rhombohedral Co3Ni4Pd8Pt (R3m, #160) (P = 16 GPa) was studied in DFT (PBEsol), where its lattice constant a equals 2.606 Å, its length of lattice vector c equals 99.65 Å, its mass density equals 12.40 g cm⁻³, its nearest-neighbor distance averaged over all atoms equals 2.497 Å, its minimum first-shell distance around Pd equals 2.517 Å and its longest center-to-vertex distance in the Pd coordination polyhedron equals 2.739 Å.
Within DFT (PBE), TaAl (R-3m) is found to have a lattice constant a of 2.922 Å, a length of lattice vector c of 14.07 Å, a mass density of 9.955 g cm⁻³, a nearest-neighbor distance averaged over all atoms of 2.889 Å and a shortest interatomic distance involving Al of 2.889 Å.
Na2MnNiF6 (R-3) was studied in PBE+U, where its lattice constant a equals 5.658 Å and its length of lattice vector c equals 13.92 Å.
Within DFT (PBEsol), hexagonal Be3Na2S4 (P-6m2, #187) is found to have a lattice constant a of 6.957 Å, a length of lattice vector c of 4.272 Å, a mass density of 1.866 g cm⁻³, a nearest-neighbor distance averaged over all atoms of 2.209 Å, a minimum first-shell distance around S of 2.002 Å and a longest center-to-vertex distance in the S coordination polyhedron of 2.031 Å.